Simulation summary

PBEsol run on tetragonal Nb4N3, substitutional chromium impurity at the niobium site (5-fold site), 1 in every 20 substituted finished: substitution energy = 1.62 eV
optB88-vdW run on MnNiN2 (I-42d), Zn substituting for Ni, 1 in 8 (remark: doubtful: it includes the strain energy of another functional's geometry) finished: substitution energy = 0.20 eV
PET-OMAD-S (machine-learned potential) run on Mn4NbTi3 (Pmmm), substitutional tantalum impurity at the titanium site (14-fold site), 1 in every 12 substituted finished: substitution energy = -0.11 eV
AM05 run on Zr2Al4C5 (R-3m), substitutional lanthanum impurity at the zirconium site, 1 in every 8 substituted (remark: doubtful: it includes the strain energy of another functional's geometry) finished: substitution energy = 3.72 eV
HSE06 run on V2MgO4 (I41/amd), substitutional copper impurity at the vanadium site, 1 in every 8 substituted finished: substitution energy = 5.56 eV
r2SCAN run on scheelite-type BaWO4 (I41/a), Hf substituting for W, 1 in 8 (remark: doubtful) finished: substitution energy = 3.09 eV
PBEsol run on PtIn2 (Fm-3m), Al substituting for Pt, 1 in 8 (remark: doubtful) finished: substitution energy = 1.76 eV
LDA run on cubic SnO2 (Pa-3), substitutional zinc impurity at the tin site, 1 in every 16 substituted (remark: doubtful: it includes the strain energy of another functional's geometry) finished: substitution energy = 4.41 eV
MACE-MPA-0 (machine-learned potential) run on Sc3GaO6 (R-3), Cd substituting for Sc, 1 in 12 finished: substitution energy = 6.88 eV
HSE06 run on Ba2CuGa7 (Cmm2), In substituting for Ga (site 2 of 5), 1 in 21 finished: substitution energy = 0.19 eV
r2SCAN+rVV10 run on Al2IrHf (Cmcm), substitutional nickel impurity at the iridium site, 1 in every 8 substituted (remark: doubtful: it includes the strain energy of another functional's geometry) finished: substitution energy = 0.68 eV
r2SCAN+rVV10+SOC run on CuYSrS3 (Cmcm), substitutional arsenic impurity at the sulfur site (5-fold site), 1 in every 18 substituted (remark: doubtful: it includes the strain energy of another functional's geometry) finished: substitution energy = 3.08 eV
r2SCAN run on CaGe2O5 (P-1), Hf substituting for Ca, 1 in 4 (remark: doubtful: two programs disagree under PBEsol) finished: substitution energy = 1.68 eV
PBEsol run on hexagonal V5Si3, substitutional antimony impurity at the silicon site, 1 in every 12 substituted finished: substitution energy = 1.73 eV
LDA run on BeTe (R-3m), substitutional selenium impurity at the tellurium site, 1 in every 26 substituted (remark: doubtful: it includes the strain energy of another functional's geometry) finished: substitution energy = -0.84 eV
MACE-MPA-0 (machine-learned potential) run on Nb4AsP3 (Pm), Se substituting for As (site 2 of 2), 1 in 4 finished: substitution energy = 0.45 eV
r2SCAN run on Mg3Ge2 (P43212), substitutional silicon impurity at the germanium site, 1 in every 16 substituted (remark: doubtful: it includes the strain energy of another functional's geometry) finished: substitution energy = 0.33 eV
WC run on Li2SiO3 (Cmc21), substitutional boron impurity at the silicon site, 1 in every 6 substituted (remark: doubtful: it includes the strain energy of another functional's geometry) finished: substitution energy = 3.29 eV
WC run on Zn2Hg5Te7 (F222), substitutional aluminum impurity at the mercury site (site 1 of 3), 1 in every 10 substituted (remark: doubtful) finished: substitution energy = -0.01 eV
PBEsol run on NbRu2Al (Fm-3m), Co substituting for Ru, 1 in 16 finished: substitution energy = 0.77 eV
LAK run on Ir2YSi2 (Cmme), substitutional tantalum impurity at the yttrium site, 1 in every 6 substituted (remark: doubtful: it includes the strain energy of another functional's geometry) finished: substitution energy = 2.89 eV
r2SCAN run on SnNiHf4 (P4/mcc), substitutional germanium impurity at the tin site, 1 in every 4 substituted finished: substitution energy = -1.03 eV
r2SCAN run on Cu2CoLa8 (C2/m), substitutional cadmium impurity at the copper site, 1 in every 6 substituted finished: substitution energy = -0.11 eV
PBEsol run on Pt3RhSc3 (R-3), substitutional palladium impurity at the rhodium site (14-fold site), 1 in every 4 substituted finished: substitution energy = -0.36 eV
PBEsol run on Al3Cu2NiScY2 (Amm2), substitutional gold impurity at the copper site, 1 in every 8 substituted finished: substitution energy = -1.11 eV
PBEsol run on Au2Ti (I4/mmm), substitutional rhodium impurity at the titanium site, 1 in every 9 substituted finished: substitution energy = 2.13 eV
r2SCAN run on RbZn4P3 (R-3m), Sb substituting for P (4-fold site), 1 in 12 finished: substitution energy = 0.99 eV
vdW-DF3-opt2 run on In7GaP6Sb2 (Cm), Ge substituting for In (site 4 of 5), 1 in 14 (remark: doubtful: it includes the strain energy of another functional's geometry) finished: substitution energy = 0.86 eV
HSE06 run on CuSc2Si3 (Fmmm), substitutional zinc impurity at the copper site, 1 in every 6 substituted finished: substitution energy = 0.79 eV
PBEsol run on InZr3 (P63/mmc), substitutional thallium impurity at the indium site (site 2 of 2), 1 in every 8 substituted finished: substitution energy = 0.45 eV
PBEsol run on Zn5HgS3Se3 (Pm), substitutional phosphorus impurity at the sulfur site (next to 2 Hg and 2 Zn), 1 in every 6 substituted finished: substitution energy = 1.72 eV
r2SCAN+rVV10 run on Ga4NP2As (Pm), substitutional sulfur impurity at the nitrogen site, 1 in every 4 substituted finished: substitution energy = -1.03 eV